Computed values

r2SCAN with a full core hole gives an O atom (neighbours Ga at 1.77 Å (which has 4 O), Zn at 1.94 Å (4 O), In at 2.15 Å (5 O); 1.8 Å from the defect) at an O vacancy (charge +2; the missing O was bonded to 1 In, 1 Ga and 1 Zn; nearest metals Ga at 2.2 Å, In at 2.3 Å, Zn at 2.3 Å, Zn at 2.7 Å and Zn at 3.2 Å) in a-InGaZnO4 (cooling rate 3 K/ps) (smeared by 1 eV, energy axis anchored to the peak position measured for ZnO) (remark: not checked against measurements; a learned potential made the glass) an O K-edge XANES peak height (absolute cross section, peak 1 of 4) of 1.06 Mb, an O K-edge absorption cross section at the 2nd of 4 peaks of 0.65 Mb, a σ_abs at the 3rd of 4 O K-edge peaks of 0.61 Mb and an absolute height of the 4th of 4 oxygen K-edge XAS peaks of 0.47 Mb.
HSE06 predicts that a Co_Zn center in ZnO (q = +1, spin state 2S = 4) has a minimum principal value of the onsite force-constant tensor Φii of the cobalt atom of 13.6 eV/Å², an on-site force constant of Co along the intermediate principal axis of 13.6 eV/Å² and a largest eigenvalue of the on-site force-constant matrix of Co of 23.1 eV/Å².